Simulation summary

[PBEsol-1/2 on As 4p and Se 4p] rhombohedral ZnInAsSe (R3m), shells: As 4p Se 4p: amount by which the smallest direct gap exceeds the fundamental gap in PBEsol-1/2 on As 4p and Se 4p = 0.00 eV